Calculated properties

When Ti2ZrBa3O9 [Pmm2] (at 3 GPa) is calculated with GGA-PBEsol, the mean atomic volume is 13.2 Å³/atom.

We ran MACE-MPA-0 (machine-learned potential) on Hf2S [P63/mmc] (-2.4% uniaxial strain along [1-100]) and found that its mean atomic volume is 19.4 Å³/atom.

When Ga2IrO6 [Pnnm] is calculated with GGA-PBEsol, the mean atomic volume is 10.8 Å³/atom.

When CoFeTiSi [F-43m] is calculated with SevenNet-0 (machine-learned potential), the mean atomic volume is 11.7 Å³/atom.

We ran GGA-PBEsol on AlB2N2P [P3m1] and found that its mean atomic volume is 9.4 Å³/atom.

When AlPt2Ti [Fm-3m] is calculated with HSE, the mean atomic volume is 15.1 Å³/atom.

When Pt3AgCd2 [P4/mmm] is calculated with r²SCAN, the mean atomic volume is 16.8 Å³/atom.

When Ru2SrO6 [P6_3/mcm] is calculated with r²SCAN, the mean atomic volume is 13.7 Å³/atom.